First-principles data

At the PET-MAD-S 1.6 (machine-learned potential) level, Fr₂Na₃Cl₅ (C2/m) (remark: without LO-TO splitting) shows a highest phonon wavenumber at q = 0 (without LO–TO splitting) of 176 1/cm.